DFT results

Crystal & Case & Theory & Remark & Result \\
\hline
anatase TiO2(001) hydroxylated to 4.7 terminal OH groups/nm² & O atom (bonded to H and O; donating an H bond to O) of intact adsorbed H2O2, θ = 0.78 nm⁻² & r²SCAN ΔSCF on r²SCAN+rVV10 geometries & the real surface's full reconstruction is left out & O 1s XPS shift due to initial-state effects, measured from the substrate's own peak 1.79 eV \\
clean Si(100)-p(2×2) with buckled dimers & O atom (bonded to Mo, and to Si of the surface; O-Mo 1.89 Å, O-surface Si 1.68 Å) of intact adsorbed MoO2Cl2, θ = 0.85 nm⁻² & r²SCAN ΔSCF on r²SCAN+rVV10 geometries & not checked against measurements; at best metastable, as a reacted form is lower & initial-state term of ΔE_B(O 1s) relative to O attached to Mo in MoO2Cl2 gas -0.23 eV \\
hydroxylated hexagonal La2O3(0001) with a surface OH concentration of 10.0 × 10¹⁴ cm⁻² & surface O atom (bonded to 3 La, and to B of the adsorbate; 0.8 Å below the adsorbate-free surface's top heavy atom) beside reacted B2H6 (rearranged), θ = 0.83 nm⁻² & r²SCAN ΔSCF on r²SCAN+rVV10 geometries & its lab check passed, but had no case like this; one of several forms of this termination; the surface is metastable, as it has a lower form; the substrate's O line converged slowly; other products may be lower & O 1s XPS shift due to initial-state effects, measured from the substrate's own peak 0.88 eV \\
SiO2/Si(111) interface & O atom (bonded to 2 Si at 1.64 to 1.66 Å with an angle of 137°; 1.7 Å from the defect's centre; 1.9 Å into the amorphous SiO2 from the interface) at a Si dangling bond (backed by two O and one Si) (charge 0; spin moment 1 μB; 1.4 Å into the amorphous SiO2 from the interface) in a stack & PBEsol ΔSCF on HSE06 geometries & atoms' shifts narrowly missed their lab check; one small model of the interface & initial-state O 1s binding energy shift relative to the same atom in the defect-free structure 0.19 eV; O 1s ΔBE, final-state part (with defect minus without, same atom) -0.35 eV \\